r²SCAN predicts that the (110) surface of Ni5Al3 (space group Cmmm) (ending in NiAl over Ni) has a work function of 4.47 eV.